Simulation summary

EtI adsorbed on amorphous SiO2 with 2.1 OSiMe3 and 2.1 OH per nm², molecular adsorption, coverage 0.69 nm⁻²
functional: r2SCAN+rVV10
remark: distant slab atoms move, so it may depend on the cell's size; one small patch, and a learned potential made the glass; the surface is metastable, as it has a lower form
shortest nonbonded I···H distance between adsorbate I and surface H: 2.95 angstrom
largest I-C bond length change upon adsorption: 0.004 angstrom
largest C-H bond length change upon adsorption: 0.002 angstrom
largest change in C-C bond length on adsorption: -0.001 angstrom

HfI4 adsorbed on diamond(100)-(2×1), with one H on each dimer atom, coverage 0.99 per nm², intact
functional: r2SCAN+rVV10
shortest nonbonded I···H distance between adsorbate I and surface H: 3.18 angstrom
largest Hf-I bond length change upon adsorption: 0.005 angstrom